Computed values

formula & symmetry & case & functional & result & expt. \\
\hline
CuMgZnAlTe4 & I-4 & - & r²SCAN & hole effective mass (harmonic mean over directions) 0.410 m₀; Γ-point frequency of the computational cell's topmost phonon branch 300.5 1/cm; mixing enthalpy with respect to I$\bar{4}$2m CuZn$_{2}$AlTe$_{4}$ and I$\bar{4}$2m CuMg$_{2}$AlTe$_{4}$ 3.001 meV/atom & - \\
Ge2Sn & Imm2 & - & GFN1-xTB (tight binding) & volume 26.7 Å^3/atom & - \\
Ba2LuO3Cl & P4/nmm & - & r²SCAN & E$_{form}$ -3.28 eV/atom & - \\
SnPb$_{5}$S$_{6}$ & P$\bar{3}$m1, #164 & with the lattice vectors of Pb$_{5}$SnSe$_{6}$ & HSE & average nearest-neighbor distance 3.068 Å; average S-site bond length (6 nearest neighbors) 3.074 Å & - \\
CaO & F-43m & - & GGA-PBEsol & static dielectric constant ε$_{0}$ 7.1 & CaO (phase not stated): static permittivity = 11.8 (granules) \\
Na2KPS4 & I-42m & - & r2SCAN+SOC & E$_{form}$ -1.11 eV/atom & - \\
ZnAuLa & P$\bar{6}$m2, #187 & - & r²SCAN & E$_{form}$ -0.72 eV/atom & - \\
InAgCa$_{2}$Te$_{4}$ & I$\bar{4}$2m, #121 & - & r²SCAN & E$_{form}$ -0.97 eV/atom & - \\